First-principles data

transition-state theory on optB88-vdW//r2SCAN+rVV10 run on bare W(110), WF6 adsorbed on a full inhibitor layer of aniline (bound by aniline → C6H6N* + ½ H2; 2.7 per nm²), 1.48 nm² cell, gas at 10 Pa (remark: not checked against measurements; the adsorbed precursor is ionized, so this holds only at about one per cell; with estimated vibrations) finished: log10 of the equilibrium site occupancy (fraction of sites) by the intact molecule at 400 °C, neglecting reactions = -3.5
transition-state theory on r2SCAN+rVV10 run on Ru(0001) with a (2×2) overlayer of 0.25 ML O in hcp hollow sites, tetrakis(dimethylamido)hafnium adsorbed on a full inhibitor layer of aniline (bound by aniline → C6H6N* + ½ H2; 4.0 per nm²), in-plane cell area 1.76 nm², pressure of the gas 10 Pa (remark: not checked against measurements; with estimated vibrations) finished: log10 of the equilibrium site occupancy (fraction of sites) by the intact molecule at 250 °C, neglecting reactions = -9.2
transition-state theory on r2SCAN+rVV10 run on clean TiN(100) surface, Mo(CO)6 adsorbed on a full inhibitor layer of pivalic acid (bound by tBuCOOH → C5H9O2* + ½ H2; 3.9 per nm²), in-plane cell area 1.78 nm², pressure of the gas 10 Pa (remark: not checked against measurements; its electronic state is in doubt; the reference layer relaxed to a lower form; with estimated vibrations) finished: log10 of the equilibrium site occupancy (fraction of sites) by the intact molecule at 250 °C, neglecting reactions = -9.3
transition-state theory on rev-vdW-DF2//r2SCAN+rVV10 run on α-cristobalite SiO₂(101) with a surface Si-H density of 4.9 nm⁻², bis(cyclopentadienyl)ruthenium adsorbed, in-plane cell area 1.63 nm², pressure of the gas 10 Pa (remark: not checked against measurements) finished: log10 of the equilibrium site occupancy (fraction of sites) by the intact molecule at 250 °C, neglecting reactions = -9.1